{"formula": "ordered Ga0.5Al0.5N", "sg": "P3m1", "xc": "GLLB-SC", "theoretical smallest direct gap [eV]": 4.575}